Computed values

(101) face of alpha-cristobalite SiO2 carrying 4.9 hydroxyls per square nanometre as single silanols, O atom (in C2H8HfInO3; bonded to Hf and In; accepting an H bond from O) of the adsorbed product of the step Hf-O-H* + InMe3 → Hf-O-InMe2* + CH4 (earlier: HfCl4 binds at O-H and loses Cl as HCl, then H2O replaces the grafted group's Cl with OH, releasing HCl (three times)), surface concentration Γ = 0.61 nm⁻² / r2SCAN ΔSCF on r2SCAN+rVV10 geometries (remark: its lab check passed, but had no case like this; the product may have lower forms) / O 1s XPS peak position on a binding-energy scale zeroed at the adsorbate-free surface's vacuum level and calibrated with one measured line: 535.51 eV / oxygen 1s core-electron binding energy shift (ΔCEBE) from the same level in the substrate: -2.46 eV / O 1s core-level shift excluding final-state screening, relative to the same line of the substrate: -1.29 eV / final-state component of the O 1s CLS (referenced to the substrate line): -1.17 eV